DFT results

Measurements on C (graphite, P63/mmc) find a vacancy formation energy of 7 eV. According to SevenNet-0 (machine-learned potential), the V(C)⁰ defect in rhombohedral graphite (carbon) (32-atom cell, μi = μi(pure element)) (remark: doubtful: it includes the strain energy of another functional's geometry) has a defect formation energy of 7.28 eV. At the r²SCAN+D3(BJ)-ATM level, a neutral N vacancy (next to 6 Sc) in Sc3InN4 (C2/m) (32-atom cell, from the pure elements) (remark: doubtful: it includes the strain energy of another functional's geometry) shows a defect formation energy of 4.49 eV. According to PBE, the C(Ge)⁰ defect in rhombohedral Si2CGe (R3m, #160) (28-atom cell, μi = μi(pure element)) has a defect formation energy of -0.84 eV. At the PET-OMat-S+D3(BJ) (machine-learned potential) level, the V(Ga)⁰ defect (site 1 of 2) in γ-gallium monoselenide (supercell of 28 atoms, under gallium-rich conditions) shows a defect formation energy of 2.10 eV. At the PET-OMat-S+D3(BJ) (machine-learned potential) level, the V(N)⁰ defect (next to 1 B) in trigonal AlBN2 (P3m1, #156) (36-atom cell, μi = μi(pure element)) shows a defect formation energy of 3.65 eV. At the r²SCAN+rVV10 level, a neutral H interstitial in HfTiTe4 (P-3m1) (24-atom cell, from the pure elements) (remark: doubtful: it includes the strain energy of another functional's geometry) shows a defect formation energy of 0.66 eV. According to PET-OMAD-S (machine-learned potential), the V(Se)⁰ defect (site 2 of 3) in trigonal TaMoSSe3 (P3m1, #156) (24-atom cell, μi = μi(pure element)) (remark: doubtful: it includes the strain energy of another functional's geometry) has a defect formation energy of 2.70 eV. According to revTPSS, the V(Ti)⁰ defect in C49 titanium disilicide (supercell of 30 atoms, under silicon-rich conditions) (remark: doubtful: it includes the strain energy of another functional's geometry) has a defect formation energy of 1.13 eV. According to PBEsol, the V(Co)⁰ defect in tetragonal intermetallic CoNiCu (I4mm, #107) (27-atom cell, μi = μi(pure element)) has a defect formation energy of 1.47 eV. According to PBEsol+D3, the V(Ge)⁰ defect (6-fold site) in gamma-trigermanium tetranitride (Fd-3m, #227) (supercell of 28 atoms, under germanium-rich conditions) (remark: doubtful: it includes the strain energy of another functional's geometry) has a defect formation energy of 8.09 eV. According to rVV10, the V(Se)⁰ defect in orthorhombic ordered SnS0.5Se0.5 (Pmn21, #31) (32-atom cell, μi = μi(pure element)) has a defect formation energy of 2.03 eV. According to PBEsol, the C(Si)⁰ defect in rhombohedral SiC3 (R3m, #160) (-0.75% biaxial strain in the (0001) plane (cubic {111}), 28-atom supercell, Si-rich conditions) has a defect formation energy of -0.53 eV. According to SevenNet-l3i5 (machine-learned potential), the V(Ti)⁰ defect in trigonal titanium disulphide (P-3m1, #164) (supercell of 27 atoms, under sulfur-rich conditions) (remark: doubtful: it includes the strain energy of another functional's geometry) has a defect formation energy of 3.04 eV. In the lab, Te (P3121) shows a vacancy formation energy of 0.8 eV (single crystal, approximate, from quenched-in acceptor concentration attributed to vacancies, quenching). According to LDA, a neutral Te vacancy in trigonal Te (P3121) (27-atom cell, from the pure elements) (remark: doubtful: it includes the strain energy of another functional's geometry) has a defect formation energy of 0.81 eV. At the PBEsol level, the V(Ge)⁰ defect (site 1 of 3) in monoclinic ordered Ge0.375Si0.625 (Cm, #8) (supercell of 32 atoms, under germanium-rich conditions) shows a defect formation energy of 3.01 eV. According to PBEsol, the Mo(Co)⁰ defect in cubic ordered Mo0.5W0.5Co2 (F-43m, #216) (24-atom cell, μi = μi(pure element)) has a defect formation energy of 0.76 eV. According to LDA, the V(S)⁰ defect (site 2 of 2) in trigonal ordered MoSSe0.5Te0.5 (P3m1, #156) (24-atom cell, μi = μi(pure element)) has a defect formation energy of 4.04 eV. According to PBEsol, the V(O)⁰ defect (next to 1 Ir and 2 Ru) in orthorhombic tungsten ruthenium iridium oxide WRu2IrO8 (Cmmm, #65) (24-atom cell, μi = μi(pure element)) has a defect formation energy of 3.59 eV. At the LAK level, a neutral O vacancy (site 2 of 5) in AlPb2TaO6 (Pmm2) (40-atom cell, from the pure elements) (remark: doubtful: it includes the strain energy of another functional's geometry) shows a defect formation energy of 5.78 eV. According to PBE, a neutral S-on-Hf antisite (site 1 of 4) in Hf4TiS2Se8 (P3m1) (45-atom cell, from the pure elements) (remark: doubtful: it includes the strain energy of another functional's geometry) has a defect formation energy of 5.65 eV. At the LDA level, the O(i)⁰ defect in rutile manganese(IV) oxide (supercell of 24 atoms, under manganese-rich conditions) (remark: doubtful: it includes the strain energy of another functional's geometry) shows a defect formation energy of 7.78 eV. According to PBE+D4, a neutral Ga-on-In antisite (site 3 of 3) in InGaP2 (P3m1) (36-atom cell, from the pure elements) (remark: doubtful: it includes the strain energy of another functional's geometry) has a defect formation energy of -0.39 eV. According to MACE-MPA-0+D3(BJ) (machine-learned potential), the V(O)⁰ defect (next to 2 Si and 1 Zn) in rhombohedral ordered Mg0.5Zn0.5SiO3 (R3, #146) (40-atom cell, μi = μi(pure element)) has a defect formation energy of 6.46 eV. At the MACE-MPA-0 (machine-learned potential) level, the V(Si)⁰ defect in monoclinic ordered Sn0.25Ge0.25Si0.5O2 (C2/m, #12) (36-atom cell, μi = μi(pure element)) shows a defect formation energy of 12.73 eV. At the r²SCAN level, a neutral Ge-on-Si antisite (next to 1 Ge and 3 Si) in SiGe (R3m) (under +2.4% of biaxial strain in the (0001) plane ({111} on the underlying cubic axes), 32-atom cell, Si-rich) (remark: doubtful: it includes the strain energy of another functional's geometry) shows a defect formation energy of -0.10 eV. At the MACE-MPA-0 (machine-learned potential) level, the V(Nb)⁰ defect in Nb2CAs MAX phase (32-atom cell, μi = μi(pure element)) shows a defect formation energy of 3.40 eV. According to r²SCAN+D3(BJ), the V(Hf)⁰ defect in trigonal hafnium tin platinum selenide HfSnPtSe6 (P3m1, #156) (36-atom cell, μi = μi(pure element)) has a defect formation energy of 7.52 eV. At the PBE+D3(BJ) level, the Au(Li)⁰ defect in cubic intermetallic AuLiZn2 (Fm-3m, #225) (32-atom cell, μi = μi(pure element)) (remark: doubtful: it includes the strain energy of another functional's geometry) shows a defect formation energy of 0.76 eV. At the r²SCAN level, the V(Te)⁰ defect in rhombohedral ordered PbS0.5Te0.5 (R-3m, #166) (28-atom cell, μi = μi(pure element)) shows a defect formation energy of 2.43 eV. At the r²SCAN level, a neutral Si interstitial in HfZr2TiSi4 (Pm) (32-atom cell, from the pure elements) shows a defect formation energy of 4.08 eV. According to PBE, a neutral Zr vacancy (site 3 of 3) in Zr10Al6O (P-31m) (34-atom cell, from the pure elements) has a defect formation energy of 2.16 eV. At the PBE+D3(BJ) level, a neutral As-on-P antisite in In2Ga2As3P (Fmm2) (under -1% of biaxial strain in the (010) plane ({100} on the underlying tetragonal axes), 32-atom cell, from the pure elements) shows a defect formation energy of 0.23 eV.